Relaxed structures from a DFT study of these cases:
- the reaction ZrBr* + F* + HBr(g) → ZrBr2* + HF(g) at a top Zr atom (originally bonded to 6 F) on amorphous ZrF4
- the reaction ZrBr2* + 2 F* → Zr vacancy + ZrF2Br2(g) at a top Zr atom (originally bonded to 6 F) on amorphous ZrF4
- the reaction Zr* + 4 F* → Zr vacancy + ZrF4(g) at a top Zr atom (originally bonded to 6 F) on amorphous ZrF4
- the reaction Zr* + 4 F* + 2 HBr(g) → Zr vacancy + ZrF2Br2(g) + 2 HF(g) at a top Zr atom (originally bonded to 6 F) on amorphous ZrF4
- the reaction ZrBr* + F* + SiBr4(g) → ZrBr2* + SiFBr3(g) at a top Zr atom (originally bonded to 6 F) on amorphous ZrF4
- the reaction Zr* + 4 F* + 2 SiBr4(g) → Zr vacancy + ZrF2Br2(g) + 2 SiFBr3(g) at a top Zr atom (originally bonded to 6 F) on amorphous ZrF4
- a top Zr atom (originally bonded to 6 F) carrying 1 Br (the surface has 1 F fewer) on amorphous ZrF4
- a top Zr atom (originally bonded to 6 F) carrying 2 Br (the surface has 2 F fewer) on amorphous ZrF4

They can include metastable forms and reference structures, such as a clean host or a free molecule. Learned potentials proposed many of the starting structures, and made any amorphous part.

A slab (Br2F82Zr21), relaxed in r2SCAN+rVV10 with the first 29 atoms held:
105
Lattice="11.8 0 0 0 11.8 0 0 0 32.5" pbc="T T F"
F 5.17 3.667 6
F 0.532 4.225 6.299
F 5.885 0.834 6.603
F 3.021 1.759 6.646
F 0.841 9.251 6.901
F 9.832 0.775 7.142
Zr 4.769 2.257 7.186
F 8.232 7.753 7.41
F 10.081 3.403 7.685
F 5.358 6.38 7.696
F 0.776 6.566 7.722
Zr 11.765 4.638 8.037
F 10.121 5.927 7.964
F 6.467 2.883 8.49
F 3.026 7.664 8.563
Zr 1.106 8.451 8.568
F 0.235 2.608 8.72
F 3.941 3.478 8.74
F 10.767 8.273 8.673
F 2.725 10.107 8.707
Zr 10.246 1.605 8.767
F 4.37 0.72 8.857
F 1.751 4.505 8.991
F 11.655 0.06 9.06
Zr 8.93 7.241 9.077
F 4.989 9.115 9.229
Zr 4.928 7.051 9.395
F 8.822 0.213 9.552
F 8.221 5.291 9.582
F 6.932 7.448 9.729
F 8.903 2.829 9.789
F 8.548 9.282 9.765
Zr 4.127 10.9 9.962
F 6.298 10.95 10.04
F 11.166 4.884 10.093
F 5.756 5.196 10.097
F 3.409 5.935 10.137
F 0.654 9.702 10.094
Zr 7.026 3.526 10.334
F 0.814 7.108 10.261
Zr 3.123 3.929 10.57
F 2.235 11.674 10.555
F 10.871 1.411 10.848
F 2.169 2.321 10.857
F 5.01 3.029 10.893
F 10.002 7.074 10.881
F 7.046 1.678 11.013
F 10.287 10.586 11.146
Zr 8.102 10.82 11.083
Zr 0.281 11.55 11.114
F 3.534 9.532 11.382
F 1.444 4.768 11.519
F 4.981 7.496 11.483
F 4.475 0.272 11.599
Zr 11.646 6.077 11.805
F 7.628 4.087 12.175
F 3.867 4.664 12.348
F 8.301 9.227 12.328
F 8.895 0.351 12.381
F 2.509 7.254 12.357
F 10.038 5.043 12.504
F 0.803 10.224 12.545
F 6.582 11.085 12.494
F 0.703 1.001 12.691
F 11.675 7.878 12.759
F 8.079 6.654 13.028
Zr 3.949 8.303 13.125
F 0.443 5.516 13.641
F 6.051 8.399 13.575
F 4.426 10.265 13.617
Zr 5.205 0.459 13.689
F 5.031 2.516 13.667
F 3.135 0.708 13.839
F 9.174 2.599 13.848
F 10.564 10.848 13.94
F 2.607 3.086 14.006
F 6.154 4.923 14.036
Zr 8.398 4.727 14.106
F 7.133 1.084 14.168
F 4.326 6.65 14.242
F 2.336 8.946 14.26
Zr 4.175 4.454 14.436
Zr 7.971 8.32 14.362
Zr 9.166 0.598 14.518
F 10.004 8.41 14.516
Zr 0.209 9.328 14.479
F 8.197 10.478 14.559
Zr 1.376 1.507 14.724
F 1.166 11.216 14.853
F 11.103 1.223 14.977
F 10.224 4.85 15.025
F 2.478 5.36 15.123
F 0.484 3.343 15.206
F 8.172 6.433 15.318
F 0.661 7.412 15.272
F 5.136 0.087 15.516
F 7.773 3.779 15.603
Zr 0.357 5.394 15.843
F 7.098 8.626 15.995
F 4.597 3.754 16.111
F 8.823 0.684 16.346
F 11.539 9.678 16.256
F 2.162 1.418 16.407
Br 10.588 6.499 17.486
Br 1.612 4.515 17.842

A slab (Br2F82Zr21), relaxed in r2SCAN+rVV10 with the first 29 atoms held:
105
Lattice="11.8 0 0 0 11.8 0 0 0 32.5" pbc="T T F"
F 5.17 3.667 6
F 0.532 4.225 6.299
F 5.885 0.834 6.603
F 3.021 1.759 6.646
F 0.841 9.251 6.901
F 9.832 0.775 7.142
Zr 4.769 2.257 7.186
F 8.232 7.753 7.41
F 10.081 3.403 7.685
F 5.358 6.38 7.696
F 0.776 6.566 7.722
Zr 11.765 4.638 8.037
F 10.121 5.927 7.964
F 6.467 2.883 8.49
F 3.026 7.664 8.563
Zr 1.106 8.451 8.568
F 0.235 2.608 8.72
F 3.941 3.478 8.74
F 10.767 8.273 8.673
F 2.725 10.107 8.707
Zr 10.246 1.605 8.767
F 4.37 0.72 8.857
F 1.751 4.505 8.991
F 11.655 0.06 9.06
Zr 8.93 7.241 9.077
F 4.989 9.115 9.229
Zr 4.928 7.051 9.395
F 8.822 0.213 9.552
F 8.221 5.291 9.582
F 6.929 7.453 9.744
F 8.906 2.828 9.791
F 8.546 9.291 9.771
Zr 4.118 10.897 9.965
F 6.292 10.958 10.048
F 11.19 4.901 10.094
F 5.762 5.201 10.101
F 3.41 5.919 10.112
F 0.644 9.698 10.099
F 0.814 7.113 10.246
Zr 7.031 3.532 10.343
Zr 3.123 3.917 10.563
F 2.227 11.66 10.554
F 2.171 2.299 10.802
F 10.867 1.401 10.854
F 5.017 3.023 10.88
F 10.009 7.055 10.871
F 7.051 1.681 11.019
Zr 8.095 10.834 11.08
Zr 0.273 11.541 11.111
F 10.27 10.585 11.164
F 3.508 9.519 11.377
F 1.455 4.746 11.514
F 4.915 7.475 11.493
F 4.453 0.247 11.62
Zr 11.689 6.1 11.815
F 7.658 4.14 12.166
F 3.902 4.673 12.322
F 2.404 7.262 12.287
F 8.225 9.235 12.324
F 8.869 0.385 12.369
F 10.121 5.017 12.508
F 6.555 11.068 12.508
F 0.782 10.223 12.558
F 0.747 1 12.663
F 11.596 7.901 12.756
F 8.13 6.702 13.04
Zr 3.848 8.258 13.127
F 5.055 2.467 13.573
F 0.61 5.589 13.641
F 5.947 8.303 13.6
F 4.358 10.201 13.631
Zr 5.217 0.405 13.701
F 2.64 3.01 13.827
F 3.175 0.654 13.929
F 9.186 2.708 13.883
F 10.542 10.93 13.912
F 6.17 4.924 14.045
F 7.129 1.148 14.14
Zr 8.453 4.853 14.105
F 4.15 6.555 14.208
F 2.202 8.823 14.296
Zr 4.226 4.335 14.386
Zr 7.865 8.41 14.373
Zr 9.153 0.682 14.506
F 9.881 8.543 14.499
Zr 0.103 9.366 14.485
F 8.162 10.574 14.532
Zr 1.384 1.516 14.687
F 11.109 1.292 14.94
F 1.145 11.236 14.859
F 10.231 5.376 14.96
F 0.565 3.398 15.067
F 2.53 5.014 15.301
F 8.016 6.574 15.346
F 0.188 7.426 15.284
F 5.248 11.776 15.514
F 7.909 3.96 15.663
Zr 0.476 5.408 15.838
F 4.687 3.52 16.005
F 6.995 8.817 15.986
F 8.828 0.741 16.335
F 11.444 9.773 16.256
F 2.158 1.557 16.385
Br 10.972 4.248 17.648
Br 1.779 6.599 17.663

A slab (Br2F82Zr21), relaxed in r2SCAN+rVV10 with the first 29 atoms held:
105
Lattice="11.8 0 0 0 11.8 0 0 0 32.5" pbc="T T F"
F 5.17 3.667 6
F 0.532 4.225 6.299
F 5.885 0.834 6.603
F 3.021 1.759 6.646
F 0.841 9.251 6.901
F 9.832 0.775 7.142
Zr 4.769 2.257 7.186
F 8.232 7.753 7.41
F 10.081 3.403 7.685
F 5.358 6.38 7.696
F 0.776 6.566 7.722
Zr 11.765 4.638 8.037
F 10.121 5.927 7.964
F 6.467 2.883 8.49
F 3.026 7.664 8.563
Zr 1.106 8.451 8.568
F 0.235 2.608 8.72
F 3.941 3.478 8.74
F 10.767 8.273 8.673
F 2.725 10.107 8.707
Zr 10.246 1.605 8.767
F 4.37 0.72 8.857
F 1.751 4.505 8.991
F 11.655 0.06 9.06
Zr 8.93 7.241 9.077
F 4.989 9.115 9.229
Zr 4.928 7.051 9.395
F 8.822 0.213 9.552
F 8.221 5.291 9.582
F 6.93 7.465 9.722
F 8.897 2.82 9.785
F 8.558 9.288 9.77
Zr 4.13 10.896 9.956
F 6.307 10.948 10.041
F 11.131 4.896 10.072
F 5.792 5.225 10.102
F 0.646 9.7 10.087
F 3.442 5.9 10.187
F 0.808 7.104 10.234
Zr 7.033 3.541 10.334
Zr 3.086 3.899 10.583
F 2.247 11.645 10.578
F 2.136 2.276 10.807
F 10.873 1.409 10.852
F 5.009 3.105 10.928
F 9.977 7.067 10.883
F 7.017 1.694 11.023
Zr 8.106 10.827 11.083
Zr 0.285 11.549 11.132
F 10.28 10.594 11.164
F 3.563 9.542 11.398
F 1.386 4.741 11.451
F 4.966 7.49 11.485
F 4.507 0.29 11.578
Zr 11.644 6.096 11.771
F 7.726 4.106 12.139
F 2.472 7.279 12.264
F 8.261 9.232 12.324
F 8.869 0.377 12.383
F 3.595 4.37 12.539
F 10.103 4.999 12.515
F 0.804 10.178 12.529
F 6.561 11.053 12.507
F 0.691 0.955 12.724
F 11.598 7.896 12.721
F 8.151 6.7 13.025
Zr 3.896 8.272 13.127
F 0.582 5.611 13.565
F 5.987 8.374 13.582
Zr 5.213 0.442 13.657
F 3.122 0.784 13.661
F 5.137 2.523 13.667
F 4.356 10.254 13.657
F 9.208 2.662 13.894
F 6.241 4.91 13.925
F 10.582 10.888 13.913
Zr 8.456 4.834 14.08
F 4.272 6.549 14.148
F 7.13 1.065 14.183
F 2.259 8.765 14.307
Zr 7.903 8.395 14.371
Zr 9.21 0.651 14.515
F 9.916 8.488 14.507
Zr 0.146 9.303 14.465
F 8.209 10.535 14.542
F 0.755 3.317 14.581
Zr 4.347 4.359 14.567
Zr 1.457 1.401 14.805
F 1.258 11.117 14.795
F 11.154 1.229 14.984
F 10.247 5.354 14.978
F 3.137 2.749 15.093
F 2.511 5.133 15.102
F 8.028 6.537 15.327
F 0.255 7.371 15.257
F 4.998 0.181 15.494
F 7.895 3.927 15.626
Zr 0.49 5.277 15.699
F 7.025 8.779 15.988
F 11.49 9.737 16.231
F 8.834 0.714 16.335
F 4.996 4.446 16.31
F 1.674 1.17 16.638
Br 11.199 3.653 17.292
Br 1.589 6.345 17.703

A slab (Br2F82Zr21), relaxed in r2SCAN+rVV10 with the first 29 atoms held:
105
Lattice="11.8 0 0 0 11.8 0 0 0 32.5" pbc="T T F"
F 5.17 3.667 6
F 0.532 4.225 6.299
F 5.885 0.834 6.603
F 3.021 1.759 6.646
F 0.841 9.251 6.901
F 9.832 0.775 7.142
Zr 4.769 2.257 7.186
F 8.232 7.753 7.41
F 10.081 3.403 7.685
F 5.358 6.38 7.696
F 0.776 6.566 7.722
Zr 11.765 4.638 8.037
F 10.121 5.927 7.964
F 6.467 2.883 8.49
F 3.026 7.664 8.563
Zr 1.106 8.451 8.568
F 0.235 2.608 8.72
F 3.941 3.478 8.74
F 10.767 8.273 8.673
F 2.725 10.107 8.707
Zr 10.246 1.605 8.767
F 4.37 0.72 8.857
F 1.751 4.505 8.991
F 11.655 0.06 9.06
Zr 8.93 7.241 9.077
F 4.989 9.115 9.229
Zr 4.928 7.051 9.395
F 8.822 0.213 9.552
F 8.221 5.291 9.582
F 6.93 7.463 9.717
F 8.895 2.824 9.786
F 8.561 9.281 9.762
Zr 4.13 10.898 9.955
F 6.31 10.946 10.032
F 11.11 4.88 10.082
F 5.794 5.224 10.099
F 0.647 9.696 10.082
F 3.447 5.901 10.198
F 0.81 7.089 10.227
Zr 7.03 3.539 10.324
Zr 3.084 3.897 10.592
F 2.249 11.642 10.578
F 2.133 2.276 10.791
F 10.873 1.413 10.853
F 5.005 3.114 10.946
F 9.969 7.06 10.886
F 7.009 1.697 11.013
Zr 8.108 10.816 11.079
Zr 0.29 11.555 11.149
F 10.28 10.591 11.158
F 1.383 4.744 11.444
F 3.556 9.526 11.38
F 4.999 7.496 11.487
F 4.507 0.292 11.572
Zr 11.64 6.092 11.751
F 7.723 4.072 12.146
F 2.491 7.285 12.278
F 8.26 9.205 12.313
F 8.876 0.361 12.379
F 0.802 10.149 12.514
F 6.571 11.064 12.493
F 3.579 4.382 12.561
F 10.079 5.067 12.589
F 0.704 0.922 12.741
F 11.618 7.883 12.687
F 8.047 6.649 13.02
Zr 3.924 8.296 13.113
F 0.576 5.604 13.553
F 5.993 8.372 13.64
F 4.373 10.278 13.606
Zr 5.211 0.464 13.663
F 3.144 0.843 13.694
F 5.164 2.558 13.736
F 9.211 2.612 13.879
F 6.245 4.929 13.94
F 10.552 10.833 13.909
Zr 8.432 4.734 14.078
F 4.252 6.547 14.15
F 7.155 1.044 14.171
F 0.76 3.293 14.315
Zr 7.954 8.323 14.35
F 2.331 8.83 14.298
Zr 9.213 0.585 14.51
F 9.972 8.4 14.477
Zr 0.188 9.262 14.456
Zr 4.337 4.409 14.585
F 8.197 10.45 14.555
F 1.172 11.105 14.767
Zr 1.466 1.394 14.922
F 11.14 1.183 15.02
F 3.102 2.874 15.062
F 10.31 4.86 15.093
F 0.485 7.337 15.183
F 2.508 5.269 15.344
F 8.305 6.43 15.305
F 5.098 0.099 15.485
F 7.807 3.814 15.596
Zr 0.476 5.129 15.617
F 7.125 8.572 16.015
F 11.489 9.653 16.223
F 8.827 0.65 16.331
F 5.011 4.5 16.321
F 2.421 0.718 16.393
Br 0.67 2.977 17.151
Br 0.003 6.203 17.835
